{"compound": "La2CrAl3", "space_group": "P63/mmc", "method": "r2SCAN+rVV10", "remark": "doubtful: it includes the strain energy of another functional's geometry", "formation energy per atom [eV per atom]": -0.39}